Computed values

Within rev-vdW-DF2, CoCp2 adsorbed on Co/Si-terminated CoSi(100) precovered with 3.8 I per nm² (periodic surface cell of 1.56 square nanometres) (remark: the search may have missed a lower arrangement of the layer) is found to have a q_ads (Bader) of 0.51 e, a Δφ on adsorption of -1.05 eV and a highest harmonic wavenumber of the adsorbate of 3157 cm⁻¹.
Within rev-vdW-DF2, HI on Ru(0001) with 2.9 preadsorbed PF3 per nm² (periodic surface cell of 1.02 square nanometres) is found to have a q_ads (Bader) of 0.22 e, a Δφ on adsorption of -0.50 eV and a highest harmonic wavenumber of the adsorbate of 1809 cm⁻¹.
SiHI2/C54-TiSi2(111) (Si termination, Cl precoverage 10.3 nm⁻²) (periodic surface cell of 1.36 square nanometres) was studied in rev-vdW-DF2 (remark: the surface itself rearranges; the layer has a lower arrangement that the search missed; may include a further rebuilding of the surface), where its q_ads (Bader) equals 0.06 e, its Δφ on adsorption equals -0.06 eV and its highest harmonic wavenumber of the adsorbate equals 2145 cm⁻¹.
Al(C2H5)3 adsorbed on Al-terminated RuAl(100) precovered with 1.9 dmbd per nm² (1.61 nm² cell, dmbd: 2,3-dimethylbutadiene) was studied in rev-vdW-DF2, where its q_ads (Bader) equals -0.41 e, its Δφ on adsorption equals -0.05 eV and its highest harmonic wavenumber of the adsorbate equals 3020 cm⁻¹.
Within rev-vdW-DF2, Ir(CH2CH)(C2H4) adsorbed on Ir(100) is found to have a q_ads (Bader) of -0.05 e, an adsorption-induced work function shift Δφ for a surface area of 1.19 nm² per adsorbate of -0.84 eV and a highest harmonic wavenumber of the adsorbate of 3103 cm⁻¹.
Within rev-vdW-DF2, an OH adsorbate on Si-terminated Mo3Si(110) bearing 14.8 O atoms nm⁻² (periodic surface cell of 1.35 square nanometres) (remark: the surface itself rearranges; the layer rearranges into a higher form than its reference, and a lower one may exist; the layer has a lower arrangement that the search missed) is found to have a q_ads (Bader) of -0.77 e, a Δφ on adsorption of -0.33 eV and a highest harmonic wavenumber of the adsorbate of 3727 cm⁻¹.
atomic I on PtSi(011) (axes b < a < c, Si-terminated) already carrying 6.3 I per square nanometre (periodic surface cell of 1.58 square nanometres) was studied in rev-vdW-DF2 (remark: the surface itself rearranges), where its q_ads (Bader) equals -0.14 e, its Δφ on adsorption equals -0.03 eV and its highest harmonic wavenumber of the adsorbate equals 124 cm⁻¹.
SiF adsorbed on Si-terminated tetragonal WSi2(112) precovered with 16.9 Si per nm² (1.24 nm² cell) was studied in rev-vdW-DF2 (remark: the surface itself rearranges; the layer rearranges into a lower form than its reference), where its q_ads (Bader) equals -0.10 e, its Δφ on adsorption equals 0.17 eV and its highest harmonic wavenumber of the adsorbate equals 794 cm⁻¹.
SiMe3(NHSiMe3) adsorbed on bare hexagonal La2O3(0001) (associative (non-dissociative) adsorption at 0.83 nm⁻²) was studied in r2SCAN+rVV10, where its adsorbate net charge from Bader analysis equals -0.03 e and its change in vacuum level on adsorption equals -0.35 eV.
Within r2SCAN+rVV10, Zr(NMe2)4 adsorbed on hydroxylated wurtzite ZnO(0001), with 5.6 bridging OH per nm² (associative (non-dissociative) adsorption at 0.92 nm⁻²) (remark: the slab has an unscreened polarization field; a bond of the surface opens) is found to have an adsorbate net charge from Bader analysis of 0.12 e and a change in vacuum level on adsorption of 1.27 eV.
CO on AlN(10-10) with every top Al capped by one NH2 and every top N capped by one H (associative (non-dissociative) adsorption at 1.08 nm⁻²) was studied in r2SCAN+rVV10, where its adsorbate net charge from Bader analysis equals -0.02 e and its change in vacuum level on adsorption equals 0.07 eV.
adsorbed C atom on F-precovered Mo(110), F precoverage 10.7 × 10¹⁴ cm⁻² (periodic surface cell of 1.12 square nanometres) was studied in rev-vdW-DF2 (remark: the layer has a lower arrangement that the search missed), where its q_ads (Bader) equals -1.35 e, its Δφ on adsorption equals 0.03 eV and its highest harmonic wavenumber of the adsorbate equals 808 cm⁻¹.
RuCp2 adsorbed on bare β-Si3N4(0001) (associative (non-dissociative) adsorption at 0.67 nm⁻²) was studied in r2SCAN+rVV10 (remark: partly dissociated, with a bond stretched by over 18%; the surface is metastable, as it has a lower form), where its adsorbate net charge from Bader analysis equals 0.11 e and its change in vacuum level on adsorption equals -1.40 eV.
Within r2SCAN+rVV10, OH on the bare ZrN(100) surface (associative (non-dissociative) adsorption at 0.73 nm⁻²) (remark: the program warned about an electronic state) is found to have an adsorbate net charge from Bader analysis of -0.71 e, a ΔΦ of 0.10 eV and a size of the Hirshfeld-partitioned spin moment on the adsorbed species of 0.00 μ_B.
Within rev-vdW-DF2, SiH3SiHSiH3 adsorbed on Si-terminated tetragonal MoSi2(112) precovered with 4.0 N(CH3)2 per nm² (1.24 nm² cell) is found to have a q_ads (Bader) of -0.13 e, a Δφ on adsorption of 0.38 eV and a highest harmonic wavenumber of the adsorbate of 2181 cm⁻¹.
Within rev-vdW-DF2, adsorbed CuH on θ-CuAl2(101) with mixed Al/Cu termination is found to have a q_ads (Bader) of -1.31 e, an adsorption-induced work function shift Δφ for a surface area of 1.41 nm² per adsorbate of 0.01 eV and a highest harmonic wavenumber of the adsorbate of 1321 cm⁻¹.